DFT results

When a neutral molybdenum-on-hafnium antisite (Mo_Hf) in Mo2Hf in #227 (24-site supercell, μ_Mo at the Mo-rich limit) is calculated with DFT (PBEsol), the formation energy is 1.15 eV.

When a neutral aluminum vacancy defect (Vac_Al) (site 2 of 5) in Al5GaP6 in #8 (36-atom cell, chemical potentials of the pure elements) is calculated with SevenNet-0 (machine-learned potential), the formation energy is 3.26 eV.

We ran PET-OMat-S+D3(BJ) (machine-learned potential) on a neutral Li vacancy (2-fold site) in LiH2OBr in Cmcm (40-atom cell, from the pure elements) and found that its formation energy is 3.52 eV.

When a neutral S vacancy (next to 3 W) in TaWS4 in P-6m2 (24-atom cell, from the pure elements) is calculated with rev-vdW-DF2, the formation energy is 3.73 eV.

When a neutral Mo-on-Nb antisite in TaNb2MoAl12 in Pmmm (32-atom cell, from the pure elements) is calculated with rev-vdW-DF2 (remark: doubtful: it includes the strain energy of another functional's geometry), the formation energy is 0.72 eV.

When a neutral gallium-on-aluminum antisite (Ga_Al) (site 2 of 2) in ordered In0.125Ga0.25Al0.625N in #111 (32-atom cell, chemical potentials of the pure elements) is calculated with PET-MAD-S 1.6 (machine-learned potential), the formation energy is 1.93 eV.

When a neutral antimony-on-germanium antisite (Sb_Ge) (site 1 of 2) in ScGe2SbTe5 in #156 (36-atom cell, chemical potentials of the pure elements) is calculated with DFT-LDA, the formation energy is 0.73 eV.

We ran rev-vdW-DF2 on a neutral W-on-Se antisite (site 1 of 3) in TaWSSe3 in P3m1 (24-atom cell, from the pure elements) and found that its formation energy is 4.97 eV.

When a neutral hafnium vacancy defect (Vac_Hf) (site 2 of 2) in ordered HfGe0.5Si0.5O4 in #82 (24-atom cell, chemical potentials of the pure elements) is calculated with MACE-MPA-0 (machine-learned potential), the formation energy is 16.48 eV.

When a neutral carbon-on-nitrogen antisite (C_N) (site 3 of 3) in Hf8C3N5 in #2 (32-atom cell, chemical potentials of the pure elements) is calculated with DFT (PBEsol), the formation energy is 2.16 eV.

We ran DFT-LDA on a neutral Te interstitial in WTaSe3Te in P3m1 (24-atom cell, from the pure elements) (remark: doubtful: it includes the strain energy of another functional's geometry) and found that its formation energy is 2.34 eV.

We ran r2SCAN meta-GGA on a neutral lithium vacancy defect (Vac_Li) (next to 4 Li and 4 Pb) in PbLi3 in #225 (32-site supercell, μ_Pb at the Pb-rich limit) and found that its formation energy is 0.71 eV.

When a neutral indium vacancy defect (Vac_In) in zinc-blende indium monoarsenide in #216 (32-site supercell, μ_As at the As-rich limit) is calculated with DFT (PBEsol), the formation energy is 2.97 eV.

We ran DFT-LDA on a neutral Ga vacancy (site 1 of 3) in Ga3AlN2P2 in P3m1 (32-atom cell, from the pure elements) (remark: doubtful: it includes the strain energy of another functional's geometry) and found that its formation energy is 1.74 eV.

When a neutral tungsten vacancy defect (Vac_W) in WNbS4 in #187 (24-atom cell, chemical potentials of the pure elements) is calculated with PET-OMat-S (machine-learned potential) (remark: doubtful: it includes the strain energy of another functional's geometry), the formation energy is 6.05 eV.

We ran SevenNet-0+D3(BJ) (machine-learned potential) on a neutral W vacancy (next to 3 S and 3 Se) in W2SSe3 in P3m1 (24-atom cell, from the pure elements) and found that its formation energy is 3.35 eV.

We ran MACE-MPA-0+D3(BJ) (machine-learned potential) on neutral interstitial hydrogen (H_i) in ordered In0.5Ga0.5S0.5Se0.5 in #160 (28-atom cell, chemical potentials of the pure elements) and found that its formation energy is 0.56 eV.

We ran DFT-LDA on a neutral native germanium interstitial (Ge_i) in ordered Sn0.25Ge0.75 in #115 (32-site supercell, μ_Ge at the Ge-rich limit) and found that its formation energy is 3.07 eV.

When neutral interstitial lithium (Li_i) in Na6Cl5I in #65 (24-atom cell, chemical potentials of the pure elements) is calculated with DFT (PBEsol), the formation energy is 1.74 eV.

When a neutral gallium vacancy defect (Vac_Ga) (site 1 of 2) in defect chalcopyrite manganese gallium sulfide (35-atom cell, chemical potentials of the pure elements) is calculated with PET-OMat-S (machine-learned potential), the formation energy is 3.83 eV.

We ran MACE-MPA-0 (machine-learned potential) on a neutral Si-on-Ni antisite (site 2 of 3) in PtNi3Si4 in Pm (32-atom cell, from the pure elements) and found that its formation energy is 2.25 eV.

When a neutral O vacancy (3-fold site) in SnSiO4 in Cmmm (24-atom cell, from the pure elements) is calculated with SevenNet-0+D3(BJ) (machine-learned potential), the formation energy is 4.51 eV.

We ran DFT (PBEsol) on a neutral O vacancy (5-fold site) in BaSrTi2O6 in R3m (40-atom cell, from the pure elements) and found that its formation energy is 5.30 eV.

When a neutral phosphorus-on-arsenic antisite (P_As) in ordered InP0.5As0.5 in #160 (28-atom cell, chemical potentials of the pure elements) is calculated with SevenNet-0 (machine-learned potential), the formation energy is 0.03 eV.